Simulation summary

gaseous As(O)H, name: hydridooxoarsenic by ωB97M-V without VV10//ωB97X-D3(BJ) => dipole moment μ 3.06 D